{"compound": "HfCuGe2 (101)", "space_group": "P4/nmm", "system": "10.4 Å film", "method": "DFT-r2SCAN", "surface energy [J/m²]": 1.7}
{"compound": "Bi2Te2Se", "space_group": "P21/m", "system": "(010) surface, 8.7 Å film", "method": "TM", "remark": "doubtful: it includes the strain energy of another functional's geometry", "surface energy [J/m²]": 0.3}
{"compound": "Sc2RuSn (110)", "space_group": "P4/mmm", "system": "4.5 Å film", "method": "DFT-r2SCAN", "surface energy [J/m²]": 1.3}
{"compound": "ZrPtGe (001)", "space_group": "Pnma", "system": "11.5 Å film", "method": "DFT-PBEsol", "surface energy [J/m²]": 2.3}